| Formula | Symmetry | Theory | Result |
|---|---|---|---|
| CPZr3 | Cmcm, No. 63 | HSE12 | near-Fermi-level density of states (DOS, window half-width ≈ 0.2 eV) 0.296 states/eV per atom |
| CCr4PZn2 | P-3m1, No. 164 | MVS | near-Fermi-level density of states (DOS, window half-width ≈ 0.2 eV) 0.914 states/eV per atom; spin polarisation near the Fermi level -19.48 % |